a-InZnO (In:Zn = 5:1), O atom (bonded to 3 In; 3.27 Å from the defect) at an O vacancy holding two H (charge +2; as one H on metal and a hydroxyl; the missing O was bonded to 3 In; nearest metals In at 1.9 Å, In at 2.2 Å, In at 2.7 Å, In at 3.1 Å and In at 3.3 Å) by HSE06 on r2SCAN geometries (remark: such values missed their lab check; a learned potential made the glass) => C_Q(¹⁷O) 6.02 MHz
amorphous oxide with a metal composition of In:Ga:Zn = 10:1:1, O atom (bonded to 4 In at 2.14 to 2.19 Å), undefected host, quenched structure no. 5 by HSE06 on r2SCAN geometries (remark: such values missed their lab check; a learned potential made the glass) => C_Q(¹⁷O) 2.56 MHz